Simulation summary

1. orthorhombic Na₃CrN₃ (Cmc2₁): HSE06 calculated min. direct gap 1.57 eV, calculated E_gap with SO coupling 1.37 eV
2. monoclinic Th₆BSe₃S₂ (C2/m): r2SCAN d_NN(Th–B) 2.71 Å, d_NN(Th–S) 2.84 Å, d_NN(Th–Se) 3.00 Å
3. orthorhombic BaYCuS₃ (Cmcm): r2SCAN E_form -1.99 eV/atom
4. hexagonal Mn₄ZnSiC₂ (P6̄m2): r2SCAN Mn 3d orbital occupancy per atom 5.7, normalized first moment of the occupied Mn 3d projected density of states about E_F -2.98 eV, Zn 3d orbital occupancy per atom 10, normalized first moment of the occupied Zn 3d projected density of states about E_F -7.37 eV, Si 3p orbital occupancy per atom 2.9, normalized first moment of the occupied Si 3p projected density of states about E_F -4.82 eV